Calculated properties

strontium copper hydride SrCuH3 (Cmc2_1)
functional: HSE06
calculated Eg (direct): 2.069 eV

Ni2B (P63/mmc), on the lattice of Pt2B
functional: r²SCAN
mean density of states in a window of roughly ±0.2 eV centred on EF: 0.637 states/eV per atom